(0001)-oriented PtMg₂Si surface in P6₃/mmc
functional: DFT (r2SCAN)
vacuum work function: 2.08 eV